{"formula": "ZrV2O7", "sg": "Pa-3", "case": "neutral V vacancy", "xc": "r²SCAN+U", "net magnetic moment of the vacancy supercell relative to the pristine supercell [Bohr magnetons]": 1}